First-principles data

DD-r2SCAN run on rutile SnO2, Tc-on-Sn substitution (Tc_Sn), minimum-energy configuration at every charge state (remark: the supercell may bias an open shell's anisotropy; not checked against measurements) finished: slope of the formation energy with tensile biaxial strain in the (001) plane (charge 0) = 42 meV/%, slope of the formation energy with tensile strain under uniaxial stress along [100] (charge 0) = 8 meV/%
r2SCAN run on monoclinic HfO2, complex of a Si-on-Hf substitution and a W-on-Hf substitution (Si_Hf–W_Hf), minimum-energy configuration at every charge state (remark: the supercell may bias an open shell's anisotropy; not checked against measurements) finished: slope of the formation energy with tensile biaxial strain in the (001) plane (charge 0) = 102 meV/%, slope of the formation energy with tensile strain under uniaxial stress along [100] (charge 0) = -15 meV/%
DD-r2SCAN run on α-quartz SiO2, complex of a C-on-Si substitution and a Na interstitial defect (C_Si–Na_i), minimum-energy configuration at every charge state (remark: the pair may not be bound; the supercell may bias an open shell's anisotropy; not checked against measurements) finished: slope of the formation energy with tensile biaxial strain in the (001) plane (charge +2, Fermi level at the valence band top) = 7 meV/%, slope of the formation energy with tensile strain under uniaxial stress along [100] (charge +2, Fermi level at the valence band top, minimum over orientations) = -41 meV/%, slope of the formation energy with tensile strain under uniaxial stress along [100] (charge +2, Fermi level at the valence band top, maximum over orientations) = 79 meV/%
DD-r2SCAN run on α-Al2O3 in R-3c, Hf on Al's site next to Mg on Al's site, in its lowest form at each charge (remark: the supercell may bias an open shell's anisotropy; not checked against measurements) finished: slope of the formation energy with tensile biaxial strain in the (001) plane (charge -1, Fermi level at the valence band top) = -635 meV/%, slope of the formation energy with tensile strain under uniaxial stress along [100] (charge -1, Fermi level at the valence band top) = -224 meV/%
HSE06 run on HfSiO4 in I41/amd, Co-on-Hf substitution (Co_Hf), minimum-energy configuration at every charge state (remark: the supercell may bias an open shell's anisotropy; not checked against measurements) finished: slope of the formation energy with tensile biaxial strain in the (001) plane (charge -1, Fermi level at the valence band top) = 143 meV/%, slope of the formation energy with tensile strain under uniaxial stress along [100] (charge -1, Fermi level at the valence band top, minimum over orientations) = 48 meV/%, slope of the formation energy with tensile strain under uniaxial stress along [100] (charge -1, Fermi level at the valence band top, maximum over orientations) = 87 meV/%
DD-r2SCAN run on β-Ga2O3 in C2/m, complex of a Fe-on-Ga substitution and a Ge-on-Ga substitution (Fe_Ga–Ge_Ga), minimum-energy configuration at every charge state (remark: the supercell may bias an open shell's anisotropy; not checked against measurements) finished: slope of the formation energy with tensile biaxial strain in the (001) plane (charge +1, Fermi level at the valence band top) = -13 meV/%, slope of the formation energy with tensile strain under uniaxial stress along [100] (charge +1, Fermi level at the valence band top) = -9 meV/%
r2SCAN run on ordered Hf0.5Zr0.5O2 in Pc, complex of an Y-on-Zr substitution and an O monovacancy (Y_Zr–V_O), chemically ordered alloy, most stable configuration at every charge state (remark: the supercell may bias an open shell's anisotropy; not checked against measurements) finished: slope of the formation energy with tensile biaxial strain in the (001) plane (charge 0) = -39 meV/%, slope of the formation energy with tensile strain under uniaxial stress along [100] (charge 0) = -7 meV/%
r2SCAN run on hexagonal La2O3 in P-3m1, F on O's site next to a vacancy of O, in its lowest form at each charge (remark: the supercell may bias an open shell's anisotropy; not checked against measurements) finished: slope of the formation energy with tensile biaxial strain in the (001) plane (charge -1, Fermi level at the valence band top) = -125 meV/%, slope of the formation energy with tensile strain under uniaxial stress along [100] (charge -1, Fermi level at the valence band top, minimum over orientations) = -32 meV/%, slope of the formation energy with tensile strain under uniaxial stress along [100] (charge -1, Fermi level at the valence band top, maximum over orientations) = -8 meV/%
r2SCAN run on cubic Y2O3, complex of a F-on-O substitution and a Hf-on-Y substitution (F_O–Hf_Y), minimum-energy configuration at every charge state (remark: the supercell may bias an open shell's anisotropy; not checked against measurements) finished: slope of the formation energy with tensile biaxial strain in the (001) plane (charge -1, Fermi level at the valence band top, minimum over orientations) = -50 meV/%, slope of the formation energy with tensile biaxial strain in the (001) plane (charge -1, Fermi level at the valence band top, maximum over orientations) = -10 meV/%, slope of the formation energy with tensile strain under uniaxial stress along [110] (charge -1, Fermi level at the valence band top, minimum over orientations) = -44 meV/%, slope of the formation energy with tensile strain under uniaxial stress along [110] (charge -1, Fermi level at the valence band top, maximum over orientations) = 30 meV/%
DD-r2SCAN run on cuprite Cu2O, complex of a Cl-on-O substitution and a Cl-on-O substitution (Cl_O–Cl_O), minimum-energy configuration at every charge state (remark: the supercell may bias an open shell's anisotropy; not checked against measurements) finished: slope of the formation energy with tensile biaxial strain in the (001) plane (charge +1, Fermi level at the valence band top, minimum over orientations) = -24 meV/%, slope of the formation energy with tensile biaxial strain in the (001) plane (charge +1, Fermi level at the valence band top, maximum over orientations) = -21 meV/%, slope of the formation energy with tensile strain under uniaxial stress along [110] (charge +1, Fermi level at the valence band top, minimum over orientations) = -61 meV/%, slope of the formation energy with tensile strain under uniaxial stress along [110] (charge +1, Fermi level at the valence band top, maximum over orientations) = 47 meV/%
DD-r2SCAN run on monoclinic ZrO2, complex of a C-on-O substitution and a Nb-on-Zr substitution (C_O–Nb_Zr), minimum-energy configuration at every charge state (remark: the supercell may bias an open shell's anisotropy; not checked against measurements) finished: slope of the formation energy with tensile biaxial strain in the (001) plane (charge -2, Fermi level at the valence band top) = -112 meV/%, slope of the formation energy with tensile strain under uniaxial stress along [100] (charge -2, Fermi level at the valence band top) = -123 meV/%
HSEsol run on rhombohedral LaAlO3, Sr-on-La substitution (Sr_La), minimum-energy configuration at every charge state (remark: rough, as the host's stress is far from linear; the supercell may bias an open shell's anisotropy; not checked against measurements) finished: slope of the formation energy with tensile biaxial strain in the (001) plane (charge 0) = -3 meV/%, slope of the formation energy with tensile strain under uniaxial stress along [100] (charge 0, minimum over orientations) = -18 meV/%, slope of the formation energy with tensile strain under uniaxial stress along [100] (charge 0, maximum over orientations) = 23 meV/%
r2SCAN run on rutile GeO2, Os-on-Ge substitution (Os_Ge), minimum-energy configuration at every charge state (remark: the supercell may bias an open shell's anisotropy; not checked against measurements) finished: slope of the formation energy with tensile biaxial strain in the (001) plane (charge 0) = -38 meV/%, slope of the formation energy with tensile strain under uniaxial stress along [100] (charge 0) = -10 meV/%
r2SCAN run on rocksalt MgO, complex of a Ga-on-Mg substitution and an O monovacancy (Ga_Mg–V_O), minimum-energy configuration at every charge state (remark: the supercell may bias an open shell's anisotropy; not checked against measurements) finished: slope of the formation energy with tensile biaxial strain in the (001) plane (charge 0, minimum over orientations) = -136 meV/%, slope of the formation energy with tensile biaxial strain in the (001) plane (charge 0, maximum over orientations) = -82 meV/%, slope of the formation energy with tensile strain under uniaxial stress along [110] (charge 0, minimum over orientations) = -65 meV/%, slope of the formation energy with tensile strain under uniaxial stress along [110] (charge 0, maximum over orientations) = -39 meV/%
DD-r2SCAN run on ZrSiO4 in I41/amd, Al on Si's site next to interstitial H, in its lowest form at each charge (remark: the supercell may bias an open shell's anisotropy; not checked against measurements) finished: slope of the formation energy with tensile biaxial strain in the (001) plane (charge +1, Fermi level at the valence band top) = -84 meV/%, slope of the formation energy with tensile strain under uniaxial stress along [100] (charge +1, Fermi level at the valence band top, minimum over orientations) = -46 meV/%, slope of the formation energy with tensile strain under uniaxial stress along [100] (charge +1, Fermi level at the valence band top, maximum over orientations) = -34 meV/%
r2SCAN run on C-type Sc2O3, complex of an Al-on-Sc substitution and a Zr-on-Sc substitution (Al_Sc–Zr_Sc), minimum-energy configuration at every charge state (remark: the supercell may bias an open shell's anisotropy; not checked against measurements) finished: slope of the formation energy with tensile biaxial strain in the (001) plane (charge 0, minimum over orientations) = 56 meV/%, slope of the formation energy with tensile biaxial strain in the (001) plane (charge 0, maximum over orientations) = 68 meV/%, slope of the formation energy with tensile strain under uniaxial stress along [110] (charge 0, minimum over orientations) = 15 meV/%, slope of the formation energy with tensile strain under uniaxial stress along [110] (charge 0, maximum over orientations) = 34 meV/%